Calculated properties

r2SCAN+rVV10 run on ThTe2I2 in C2/m, at 300 K finished: 50% thermal conductivity accumulation frequency = 20 cm⁻¹, 90% thermal conductivity accumulation frequency = 54 cm⁻¹
r2SCAN run on zinc-blende magnesium sulphide, at 600 K finished: 50% thermal conductivity accumulation frequency = 100 cm⁻¹, 90% thermal conductivity accumulation frequency = 182 cm⁻¹
r2SCAN+rVV10 run on CsYbCoS₃ in No. 63, at 300 K finished: 50% thermal conductivity accumulation frequency = 49 cm⁻¹, 90% thermal conductivity accumulation frequency = 103 cm⁻¹
r2SCAN run on sanbornite (barium disilicate), at 300 K finished: 50% thermal conductivity accumulation frequency = 76 cm⁻¹, 90% thermal conductivity accumulation frequency = 474 cm⁻¹
r2SCAN run on K₃Ho(PO₄)₂ in No. 11, at 300 K finished: 50% thermal conductivity accumulation frequency = 54 cm⁻¹, 90% thermal conductivity accumulation frequency = 177 cm⁻¹
r2SCAN run on Ag2ZrTeO6 in R-3, at 600 K finished: 50% thermal conductivity accumulation frequency = 106 cm⁻¹, 90% thermal conductivity accumulation frequency = 255 cm⁻¹
r2SCAN run on Cu3(OH)2F4 in P21/c, at 300 K finished: 50% thermal conductivity accumulation frequency = 54 cm⁻¹, 90% thermal conductivity accumulation frequency = 166 cm⁻¹
r2SCAN+U run on Na2FeF5 in C2/c, at 300 K finished: 50% thermal conductivity accumulation frequency = 47 cm⁻¹, 90% thermal conductivity accumulation frequency = 263 cm⁻¹